Calculations on the reaction O-H* + HfI4 → O-HfI3* + HI at a full inhibitor layer of butylphosphonic acid (bound by BuPO3H2 + OH* → PC4H10O3* + H2O; 3.4 per nm²) on a-SiO2 (4.1 OH/nm²) (1.45 nm² cell, gas at 10 Pa) with transition-state theory on r2SCAN+rVV10 (remark: not checked against measurements; an unconfirmed saddle; one patch of a glass that a learned potential made; the separated products may be too high; the slab has a lower form; with estimated vibrations) yield a log10 of the net rate per site in s⁻¹, ignoring competing reactions (150 °C) of -19.2, a log10 of the net rate per site in s⁻¹, ignoring competing reactions (250 °C) of -13.1 and a log10 of the net rate per site in s⁻¹, ignoring competing reactions (350 °C) of -9.5.